First-principles data

1. HCl on mono-Cl-terminated Si(100)-(2×1), both dimer atoms carrying one Cl each, intact molecule, surface coverage 0.85 nm^-2: RPBE-D3//r²SCAN+rVV10 (remark: not checked against measurements) adsorption energy (negative if bound) -0.14 eV
2. adsorbed HBr on a fluorinated monoclinic HfO2 (-111) surface carrying 18.3 F atoms per nm², intact molecule, surface coverage 0.76 nm^-2: r²SCAN+rVV10 (remark: the surface is metastable, as it has a lower form) net Bader charge of the adsorbate 0.07 e, change in vacuum level on adsorption -0.27 eV
3. oxygen at the coincidence-lattice interface of copper (111) with the titanium-terminated (111) face of TiN, 0.66 nm² of interface per solute atom, surface cell ratio 4:3, relative rotation 30°, residual TiN strain -2.4% / -2.4%: r²SCAN (remark: not checked against measurements; an idealized interface, with no sites tried inside the TiN; the conductor would break within itself first) E_FS^seg, bulk Cu interstitial site to TiN fracture surface (negative if bound) -5.59 eV
4. bare W(110), N atom (bonded to 2 C and Si, and to W of the surface; one of 2 alike) of intact adsorbed SiMe2(NMe2)2, coverage 0.88 per nm²: r²SCAN+rVV10 (remark: at best metastable, as a reacted form is lower) interatomic distance between bonded N and C atoms 1.49 Å, interatomic distance between bonded N and Si atoms 1.81 Å, d(N–W_surf) 2.39 Å, z − z(top heavy atom of the adsorbate-free surface) 2.5 Å